Compound  Space group  Theory  Calculated E_g (direct) [eV]
NaGaPH  P6_3mc, hexagonal  AM05  2.109
Sr3Ca5Ni2S12  R32  r2SCAN  0.532